Q: What does r²SCAN ΔSCF give for an O atom (neighbours Zn at 2.01 Å (which has 4 O), In at 2.03 Å (4 O), In at 2.10 Å (5 O)) in non-crystalline In–Ga–Zn oxide with [In]:[Ga]:[Zn] = 2:1:2 (pristine structure from quench run 6) (remark: not checked against measurements; a learned potential made the glass)?
A: The core-electron binding energy shift ΔCEBE of O 1s from the O mean in the defect-free film is -0.48 eV.

Task: estimate the HSE06+D3(BJ) result for substitutional W on the Hf site near the interface of amorphous HfO2 on monolayer WSe2 (d = 3.4 Å from interface 1 into a-HfO2, local coordination 6 × O) (remark: one site in one model; one charge is only metastable; the glass itself may hold the carrier; this method missed its lab check; includes rebonding).
Answer: vertical -2 → -1 transition level above the valence band maximum of monolayer WSe2 1.32 eV, Franck-Condon relaxation energy in charge state -1 after the vertical transition from -2 1.29 eV and configuration-coordinate difference ΔQ between the -1 and -2 charge states 13.0 amu^½ Å

Task: estimate the LAK on r²SCAN geometries result for a Ga atom (bonded to 5 O; 3.73 Å from the defect) at interstitial H (charge +1; as a hydroxyl; nearest metals Zn at 2.4 Å, In at 2.5 Å, Zn at 2.7 Å, In at 2.8 Å and Ga at 2.8 Å) in amorphous In-Ga-Zn oxide (In:Ga:Zn = 3:1:2) (remark: such values missed their lab check; a learned potential made the glass).
Answer: C_Q (e²qQ/h) of ⁷¹Ga -5.5 MHz

Q: What does PBE0-D3(BJ) on r²SCAN+rVV10 geometries give for the reaction Si-O + H2 → Si-H + H-O of one molecule with one Si-O bond in a-Zn2SiO4 (avg. over 3 typical bond sites) (remark: barely checked against measurements; a learned potential made the glass; probably about 0.2 eV too low, to judge by coupled cluster on molecules; the search is unsure in glasses with a metal; reducing the cations instead may be far more favourable; many such bonds gave no path; at some sites the attacked bond doesn't fully break; a higher saddle may lie on the way; at some sites a higher saddle may lie on the way)?
A: The ETS (vs. free gas + empty glass) is 1.95 eV and the ETS − E(lowest state of the molecule beside the bond) is 1.94 eV.

Task: estimate the r²SCAN+rVV10 result for ML α-In2Se3 (lowest form kept from a search in a 1×2 cell, on the polar form's lattice, space group Pc) (remark: not checked against measurements; only roughly relaxed, and may have returned to the polar or another known form).
Answer: energy relative to the polar phase 4.00 meV per 5-atom cell, unsigned electrostatic potential step across it 0.08 V and thickness between the outermost atomic planes 6.39 Å

Q: What does r²SCAN+rVV10 give for Pb adatom on a free-standing 1T-SnS2 monolayer containing a single top-layer S vacancy (landing site when arriving from above, periodic 47-atom sheet)?
A: The E_HOMO vs. vacuum level on the side with the atom is -5.73 eV and the lowest unoccupied molecular orbital (LUMO) energy with respect to the vacuum on the atom's side of the sheet is -4.82 eV.

Task: estimate the r2SCAN meta-GGA result for an In atom (bonded to 6 O; 3.98 Å from the defect) at an O vacancy (charge 0; the missing O was bonded to 2 In and 2 Zn; nearest metals In at 1.5 Å, In at 2.0 Å, Zn at 2.5 Å, Zn at 2.9 Å and Zn at 3.0 Å) in a-InZnO (In:Zn = 1:3) (remark: such values missed their lab check, which had only other elements; a learned potential made the glass; includes a lasting rearrangement of the glass).
Answer: C_Q(¹¹⁵In) -67 MHz and asymmetry parameter η of the electric field gradient tensor 0.85

Task: estimate the optB88-vdW//rev-vdW-DF2 result for CCCCC adsorbed on (110)-oriented, Al/Co-terminated CoAl after prior adsorption of 3.3 I atoms per nm² (simulation cell of 0.91 nm² in the surface plane) (remark: the same calculation in rev-vdW-DF2 missed its lab check on clean surfaces).
Answer: E_f (vs. CH4(g), H2(g)) 9.28 eV and E_ads − E_ads(clean surface), positive if weaker 0.89 eV